First-principles data

With HSE06 on r²SCAN geometries, we obtain for an O atom (bonded to 1 In, 1 Ga and 1 Zn at 1.78 to 2.16 Å) in melt-quenched amorphous InGaZnO4 (quench rate 270 K/ps) (quenched sample no. 2, free of defects) (remark: such values missed their lab check; a learned potential made the glass) a quadrupole coupling C_Q of ¹⁷O of 4.76 MHz.